Simulation summary

With r2SCAN meta-GGA, we obtain for an O atom (bonded to 1 Ga and 2 Zn; 3.58 Å from the defect) at interstitial H (charge +1; as a hydroxyl; nearest metals In at 2.5 Å, Ga at 2.6 Å, Ga at 2.7 Å, Zn at 2.7 Å and In at 3.0 Å) in InGaZnO4 with an amorphous structure (remark: not checked against measurements; a learned potential made the glass; without the cell's charged background, about 0.2 eV higher per unit of positive charge; with the core hole its sign may differ) an O 1s binding energy shift in the initial-state approximation, relative to the O mean in the pristine film of -0.12 eV and an initial-state O 1s core-level binding energy shift relative to the same atom in the defect-free structure of 0.26 eV. With r2SCAN meta-GGA, we obtain for an O atom (bonded to 1 In and 3 Zn; 3.54 Å from the defect) at an O vacancy (charge +2; the missing O was bonded to 3 In and 1 Zn; nearest metals In at 2.0 Å, In at 2.2 Å, In at 2.6 Å, Zn at 2.8 Å and Zn at 2.9 Å) in amorphous In-Zn mixed oxide with a molar In-to-Zn ratio of 1:3 (remark: not checked against measurements; a learned potential made the glass; includes a lasting rearrangement of the glass; without the cell's charged background, about 0.2 eV higher per unit of positive charge; with the core hole its sign may differ) an O 1s binding energy shift in the initial-state approximation, relative to the O mean in the pristine film of 0.00 eV and an initial-state O 1s core-level binding energy shift relative to the same atom in the defect-free structure of 0.01 eV. Calculations on an O atom (bonded to 1 In, 1 Ga and 2 Zn; to 1 In, 1 Ga and 1 Zn without the defect; 3.96 Å from the defect) at an O vacancy holding two H (charge +2; as one H on metal and a hydroxyl; the missing O was bonded to 2 In and 2 Zn; nearest metals In at 2.0 Å, Zn at 2.5 Å, In at 2.8 Å, Zn at 3.1 Å and Zn at 3.5 Å) in a-In–Ga–Zn–O with cation ratio In:Ga:Zn = 1:1:2 with r2SCAN meta-GGA (remark: not checked against measurements; a learned potential made the glass; without the cell's charged background, about 0.2 eV higher per unit of positive charge; with the core hole its sign may differ) yield an O 1s binding energy shift in the initial-state approximation, relative to the O mean in the pristine film of 0.44 eV and an initial-state O 1s core-level binding energy shift relative to the same atom in the defect-free structure of 0.63 eV. Calculations on an O atom (bonded to 2 In and 1 Ga; 3.63 Å from the defect) at an O vacancy holding one H (charge +1; as H on metal; the missing O was bonded to 2 In and 1 Ga; nearest metals Ga at 1.7 Å, In at 2.1 Å, In at 2.8 Å, Ga at 3.1 Å and Ga at 3.2 Å) in amorphous In-Ga oxide (In:Ga = 1:1) with r2SCAN meta-GGA (remark: not checked against measurements; a learned potential made the glass; without the cell's charged background, about 0.2 eV higher per unit of positive charge; with the core hole its sign may differ) yield an O 1s binding energy shift in the initial-state approximation, relative to the O mean in the pristine film of 0.41 eV and an initial-state O 1s core-level binding energy shift relative to the same atom in the defect-free structure of 0.15 eV. Calculations on an O atom (bonded to 3 Ga; 2.70 Å from the defect) at an O vacancy holding one H (charge -1; as H on metal; the missing O was bonded to 3 Ga; nearest metals Ga at 1.6 Å, In at 1.8 Å, Ga at 2.1 Å, Ga at 3.1 Å and Ga at 3.4 Å) in amorphous In-Ga mixed oxide with a molar In-to-Ga ratio of 1:5 with r2SCAN meta-GGA (remark: not checked against measurements; a learned potential made the glass; metals trap two of the electrons, and in HSE06 such forms are almost never as stable as charge +1; without the cell's charged background, about 0.2 eV higher per unit of positive charge; with the core hole its sign may differ) yield an O 1s binding energy shift in the initial-state approximation, relative to the O mean in the pristine film of 0.07 eV and an initial-state O 1s core-level binding energy shift relative to the same atom in the defect-free structure of -0.30 eV. With r2SCAN meta-GGA, we obtain for an O atom (bonded to 3 Ga; 2.83 Å from the defect) at an O vacancy holding two H (charge 0; as two H on metals; the missing O was bonded to 3 Ga; nearest metals Ga at 1.9 Å, Ga at 2.0 Å, Ga at 2.4 Å, Ga at 3.3 Å and Ga at 3.4 Å) in amorphous Ga-Zn mixed oxide with a molar Ga-to-Zn ratio of 2:1 (remark: not checked against measurements; a learned potential made the glass; with the core hole its sign may differ) an O 1s binding energy shift in the initial-state approximation, relative to the O mean in the pristine film of 0.86 eV and an initial-state O 1s core-level binding energy shift relative to the same atom in the defect-free structure of -0.09 eV. Calculations on an O atom (neighbours Ga at 1.84 Å (which has 4 O), Zn at 2.04 Å (4 O), Zn at 2.06 Å (4 O), In at 2.20 Å (6 O); 3.68 Å from the defect) at an O vacancy (charge +2; the missing O was bonded to 2 In, 1 Ga and 1 Zn; nearest metals In at 2.0 Å, Zn at 2.2 Å, Ga at 2.3 Å, In at 2.7 Å and Zn at 3.3 Å) in amorphous In-Ga-Zn oxide (In:Ga:Zn = 1:3:6) with r2SCAN meta-GGA (remark: not checked against measurements; a learned potential made the glass; includes a lasting rearrangement of the glass; without the cell's charged background, about 0.2 eV higher per unit of positive charge; with the core hole its sign may differ) yield an O 1s binding energy shift in the initial-state approximation, relative to the O mean in the pristine film of 0.33 eV and an initial-state O 1s core-level binding energy shift relative to the same atom in the defect-free structure of 0.80 eV. Calculations on an O atom (bonded to 2 In, 1 Ga and 1 Zn; to 2 In and 1 Ga without the defect; 3.66 Å from the defect) at an O vacancy holding one H (charge -1; as H on metal; the missing O was bonded to 2 In and 2 Zn; nearest metals Zn at 1.9 Å, In at 1.9 Å, Zn at 2.3 Å, In at 2.6 Å and Zn at 3.7 Å) in a-In–Ga–Zn–O with cation ratio In:Ga:Zn = 2:1:3 with r2SCAN meta-GGA (remark: not checked against measurements; a learned potential made the glass; it may ionize in a larger cell; metals trap two of the electrons, and in HSE06 such forms are almost never as stable as charge +1; without the cell's charged background, about 0.2 eV higher per unit of positive charge; with the core hole its sign may differ) yield an O 1s binding energy shift in the initial-state approximation, relative to the O mean in the pristine film of -0.73 eV and an initial-state O 1s core-level binding energy shift relative to the same atom in the defect-free structure of -0.45 eV. Calculations on an O atom (bonded to 4 Ga; 3.21 Å from the defect) at an O vacancy holding one H (charge -1; as H on metal; the missing O was bonded to 3 Ga; nearest metals Ga at 1.8 Å, Ga at 2.0 Å, Ga at 2.3 Å, In at 2.8 Å and Ga at 2.9 Å) in a-In–Ga–Zn–O with cation ratio In:Ga:Zn = 1:4:1 with r2SCAN meta-GGA (remark: not checked against measurements; a learned potential made the glass; metals trap two of the electrons, and in HSE06 such forms are almost never as stable as charge +1; includes a lasting rearrangement of the glass; without the cell's charged background, about 0.2 eV higher per unit of positive charge; with the core hole its sign may differ) yield an O 1s binding energy shift in the initial-state approximation, relative to the O mean in the pristine film of 0.25 eV and an initial-state O 1s core-level binding energy shift relative to the same atom in the defect-free structure of 0.14 eV. Calculations on an O atom (bonded to 4 In; 3.93 Å from the defect) at an O vacancy holding two H (charge +2; as one H on metal and a hydroxyl; the missing O was bonded to 4 In; nearest metals In at 2.1 Å, In at 2.5 Å, In at 2.8 Å, In at 2.9 Å and In at 3.5 Å) in In2O3 with an amorphous structure with r2SCAN meta-GGA (remark: not checked against measurements; a learned potential made the glass; without the cell's charged background, about 0.2 eV higher per unit of positive charge; with the core hole its sign may differ) yield an O 1s binding energy shift in the initial-state approximation, relative to the O mean in the pristine film of 0.08 eV and an initial-state O 1s core-level binding energy shift relative to the same atom in the defect-free structure of -0.02 eV. With r2SCAN meta-GGA, we obtain for an O atom (bonded to 4 Zn; 3.26 Å from the defect) at interstitial H (charge -1; as a hydroxyl; nearest metals Zn at 2.4 Å, Zn at 2.4 Å, Zn at 2.6 Å, Zn at 2.6 Å and Zn at 3.3 Å) in amorphous Ga-Zn mixed oxide with a molar Ga-to-Zn ratio of 1:5 (remark: not checked against measurements; a learned potential made the glass; it may ionize in a larger cell; metals trap two of the electrons, and in HSE06 such forms are almost never as stable as charge +1; includes a lasting rearrangement of the glass; without the cell's charged background, about 0.2 eV higher per unit of positive charge; with the core hole its sign may differ) an O 1s binding energy shift in the initial-state approximation, relative to the O mean in the pristine film of 0.34 eV and an initial-state O 1s core-level binding energy shift relative to the same atom in the defect-free structure of -0.06 eV. With r2SCAN meta-GGA, we obtain for an O atom (bonded to 3 In; 3.92 Å from the defect) at interstitial H (charge -1; as a hydroxyl; nearest metals Ga at 2.2 Å, Zn at 2.2 Å, Ga at 2.5 Å, Zn at 2.6 Å and In at 3.1 Å) in a-In–Ga–Zn–O with cation ratio In:Ga:Zn = 4:2:3 (remark: not checked against measurements; a learned potential made the glass; metals trap two of the electrons, and in HSE06 such forms are almost never as stable as charge +1; includes a lasting rearrangement of the glass; without the cell's charged background, about 0.2 eV higher per unit of positive charge; with the core hole its sign may differ) an O 1s binding energy shift in the initial-state approximation, relative to the O mean in the pristine film of -0.37 eV and an initial-state O 1s core-level binding energy shift relative to the same atom in the defect-free structure of -0.21 eV.